With r2SCAN+rVV10, we obtain for K₆Na₃AlSb₄ (space group P6₃/mmc, no. 194) a vibrational free energy (50 K) of 20 meV/atom, a vibrational free energy (100 K) of 13 meV/atom, a vibrational free energy (200 K) of -15 meV/atom, a vibrational free energy (298 K) of -54 meV/atom, a vibrational free energy (600 K) of -219 meV/atom and a vibrational free energy (1000 K) of -498 meV/atom.